First-principles data

compound & space group & method & result \\
\hline
Pd8AuGe2 & C2/m & DFT (r2SCAN) & magnetic moment per atom 0.00 μB/atom \\
tetragonal Cu$_3$AgZn$_4$ & I4/mmm, #139 & DFT (r2SCAN) & mass per unit volume 8.77 g cm⁻³; cohesive energy 2.62 eV atom⁻¹; density of states at the Fermi energy 0.241 per eV per atom \\
trigonal AgGaP$_2$S$_6$ & P$\bar{3}$1c, #163 & HSE06+D3 & formation energy per atom -0.40 eV atom⁻¹ \\
Na2Li2Ba5Pb2Sb4 & P-3m1 & DFT (r2SCAN) & mass per unit volume 5.28 g cm⁻³; energy relative to competing phases 30 meV/atom; cohesive energy 3.07 eV atom⁻¹ \\